DFT results

Q: What does r2SCAN shifted to the HSE06 gap give for CaCuGe$_{2}$O$_{6}$ (C2/c)?
A: The E$_{onset}$ (direct absorption, α = 1/μm) is 3.65 eV, the calculated E$_{onset}$ − E$_{g}$ is 0.19 eV, the E$_{onset}$ (direct absorption, α = 10/μm) is 3.79 eV, the α at 589 nm (direct transitions only) is 0.00 per μm and the ideal PCE at 0.5 μm absorber thickness (direct transitions only) is 0.6 %.

Task: estimate the hybrid DFT (HSE06) result for Rb2HgBrCl3 (Immm).
Answer: calculated minimum direct energy gap 3.60 eV, calculated energy gap including spin-orbit interaction 2.08 eV and calculated direct band gap with SOC 3.54 eV

Q: What does r2SCAN+rVV10 give for AgGaSe2 (P-4m2)?
A: The electric field gradient V$_{zz}$ at Ag is -6.62 ×10²¹ V/m², the electric field gradient asymmetry η at the silver nucleus is 0.00, the electric field gradient V$_{zz}$ at Ga is 1.06 ×10²¹ V/m², the electric field gradient asymmetry η at the gallium nucleus is 0.00, the abs(C$_{Q}$) for Ga is 4.37 MHz and the highest pure quadrupole resonance frequency of gallium is 2.18 MHz.

Q: What does r2SCAN+rVV10 give for C$_{12}$H$_{11}$CdN$_{9}$O$_{3}$ (C2)?
A: The m$_{e}$* is 4.40 m₀.

Task: estimate the DFT (r2SCAN) result for AgIn (Pmmn).
Answer: wavelength of the reflectance dip 680 nm and reflectance at the dip 78 %

Task: estimate the DFT (r2SCAN) result for MnFeAs (Pnma).
Answer: arsenic site moment -0.01 Bohr magnetons

Task: estimate the r2SCAN+rVV10 result for K$_{3}$NaNp$_{2}$Se$_{6}$ (C2/m).
Answer: average net Bader charge per K atom 0.80 e, average net Bader charge per Na atom 0.86 e, average net Bader charge per Np atom 1.93 e and average net Bader charge per Se atom -1.19 e

Task: estimate the DFT (r2SCAN) result for TaNbAu$_{4}$ (Cmmm).
Answer: B$_{0}$ 176 GPa

Task: estimate the r2SCAN+rVV10 shifted to the HSE06 gap result for C$_{16}$H$_{24}$N$_{6}$O$_{10}$ (P-1).
Answer: calculated E$_{onset}$ − E$_{g}$ 0.03 eV, E$_{onset}$ (direct absorption, α = 10/μm) 2.35 eV, α at 589 nm (direct transitions only) 0.00 per μm and ideal PCE at 0.5 μm absorber thickness (direct transitions only) 15.1 %

Q: What does r2SCAN+U+rVV10 give for Rb2WBr4F2 (C2/m, No. 12)?
A: The n(Rb 4p) per atom summed over filled states is 6.0, the normalized first moment of the occupied Rb 4p projected density of states about the VBM is -10.12 eV, the n(W 5d) per atom summed over filled states is 3.7, the normalized first moment of the occupied W 5d projected density of states about the VBM is -3.62 eV, the n(Br 4p) per atom summed over filled states is 5.5 and the normalized first moment of the occupied Br 4p projected density of states about the VBM is -2.36 eV.

Q: What does r2SCAN+rVV10 give for C$_{8}$H$_{6}$BrCl$_{3}$O (P-1)?
A: The stiffness coefficient c$_{44}$ is 5.3 GPa, the stiffness coefficient c$_{55}$ is 5.8 GPa, the stiffness coefficient c$_{66}$ is 2.5 GPa, the stiffness coefficient c$_{14}$ is 0.9 GPa, the stiffness coefficient c$_{15}$ is -0.5 GPa and the stiffness coefficient c$_{16}$ is 0.1 GPa.

Task: estimate the DFT (r2SCAN) result for BaMgRhGa$_{2}$ (P4/mmm).
Answer: cell volume per atom 24 Å³ per atom

Task: estimate the r2SCAN+rVV10 result for Zn$_{2}$SiTe$_{4}$ (P-42m).
Answer: distance between the nearest silicon and tellurium atoms 2.54 angstrom and distance between the nearest zinc and tellurium atoms 2.68 angstrom

Task: estimate the r2SCAN+U result for ZrTiF$_{6}$ (R-3m).
Answer: energy above the convex hull 34 meV per atom and density 2.98 g cm⁻³

Q: What does DFT (r2SCAN) give for Sr3Ga9Al2 (Immm)?
A: The smallest gallium–gallium separation d$_{min}$ is 2.64 angstrom, the distance between the nearest gallium and aluminum atoms is 2.66 angstrom and the distance between the nearest strontium and gallium atoms is 3.24 angstrom.

Q: What does DFT (r2SCAN) give for CoPd$_{6}$Cu (Fm-3m) (remark: metallic, and in good metals electrons carry most of the heat)?
A: The Pugh's ductility index (B/G) is 3.31, the longitudinal sound velocity v$_{L}$ is 4.70 km s⁻¹, the v$_{t}$ is 2.18 km s⁻¹, the average sound velocity is 2.45 km s⁻¹, the Θ$_{D}$ is 302 K and the minimum lattice contribution to the thermal conductivity is 0.86 W/(m·K).

Task: estimate the DFT (r2SCAN) result for Mg3Ni2Rh (P-3m1).
Answer: imaginary dielectric function ε$_{2}$ (interband only) at 3 eV 8.0 and imaginary dielectric function ε$_{2}$ (interband only) at 5 eV 4.0

Task: estimate the DFT (r2SCAN) result for SrAl2Si2O8 (P-3c1).
Answer: stiffness coefficient c$_{11}$ 180 GPa, stiffness coefficient c$_{12}$ 77.4 GPa, stiffness coefficient c$_{13}$ 55.4 GPa, stiffness coefficient c$_{33}$ 142 GPa, stiffness coefficient c$_{44}$ 34.0 GPa and stiffness coefficient c$_{14}$ 2.5 GPa

Q: What does DFT (r2SCAN) give for MnZn (P4/nmm)?
A: The electric field gradient V$_{zz}$ at Mn is -0.78 ×10²¹ V/m², the electric field gradient asymmetry η at the manganese nucleus is 0.00, the abs(C$_{Q}$) for Mn is 6.20 MHz, the highest pure quadrupole resonance frequency of manganese is 1.86 MHz, the electric field gradient V$_{zz}$ at Zn is -0.06 ×10²¹ V/m² and the electric field gradient asymmetry η at the zinc nucleus is 0.00.

Task: estimate the DFT (r2SCAN) result for NbMnRuRh (F-43m).
Answer: DOS(E$_{F}$) 0.20 per eV per atom

Q: What does DFT (r2SCAN) give for CaCu$_{3}$Al$_{5}$ (Cmcm)?
A: The ħω_p is 4.40 eV, the root-mean-square Fermi velocity is 6.55 ×10⁵ m/s, the ρ$_{0λ}$ product is 17.5 ×10⁻¹⁶ Ω m², the ħω_p,min is 3.65 eV, the max. plasma freq. is 5.12 eV and the figure of merit ρλ along the optimal transport axis is 13.4 ×10⁻¹⁶ Ω m².

Task: estimate the DFT (r2SCAN) result for Lu$_{5}$NiPb$_{3}$ (P6$_{3}$/mcm).
Answer: resistivity–mean free path product along the worst axis 32.1 ×10⁻¹⁶ Ω m²

Q: What does r2SCAN+rVV10 give for Tl$_{3}$PuBr$_{8}$ (C222)?
A: The magnitude of m$_{s}$(Pu) with SOC is 3.89 Bohr magnetons and the net spin moment with SOC is 3.92 μB per formula unit.

Task: estimate the DFT (r2SCAN) result for NiPtCuGa (Pmmm).
Answer: G-modulus 80.3 GPa, modulus of elasticity 212 GPa, Poisson's ratio σ 0.32, density 12.6 g cm⁻³, bulk modulus 200 GPa and universal anisotropy index A^U 0.55